First-principles data

Task: estimate the hybrid DFT (HSE06) result for the Li_Mg–Sc_Mg complex in MgO (charge +1, spin 1/2, about Cs symmetry, nucleus: Mg with 6 O at 2.01 to 2.21 Å, 2.21 Å from the atom with the most spin) (remark: HSE06, which gave the structure, may spread the hole too far; the isotropic part lacks core polarization).
Answer: isotropic ²⁵Mg hyperfine coupling a 6.37 MHz and axial ²⁵Mg hyperfine coupling b (A∥ = a + 2b) -0.61 MHz